At the DFT-LDA level, HfSi3C2Ge2 [P3m1] shows a density of states within about 0.4 eV of the Fermi level of 0.271 states/eV per atom.